Simulation summary

cristobalite-like germanium diselenide (space group I-42d, tetragonal), Rh-for-Ge substitution, in the growth that favours it most, with chemical potentials relative to the elements of -1.18 eV for Rh and -0.49 eV for Ge by r2SCAN+rVV10 with HSE06 band edges (remark: not checked against measurements) -> formation energy with Fermi level at valence band top (charge +2) 1.74 eV, formation energy with Fermi level at valence band top (charge +1) 1.63 eV, formation energy with Fermi level at valence band top (charge 0) 2.20 eV, formation energy with Fermi level at valence band top (charge -1) 3.30 eV, formation energy with Fermi level at valence band top (charge -2) 5.31 eV, formation energy with Fermi level at valence band top (charge -3) 7.16 eV
ordered Ga<sub>0.5</sub>Al<sub>0.5</sub>Sb (space group P-4m2, tetragonal), F-for-Sb substitution, an ordered alloy, in the growth that favours it most, with chemical potentials relative to the elements of -5.2 eV for F and -0.41 eV for Sb by r2SCAN+rVV10 with HSE06 band edges (remark: not checked against measurements) -> formation energy with Fermi level at valence band top (charge +2) 2.43 eV, formation energy with Fermi level at valence band top (charge +1) 2.76 eV, formation energy with Fermi level at valence band top (charge 0) 2.94 eV, formation energy with Fermi level at valence band top (charge -2) 4.37 eV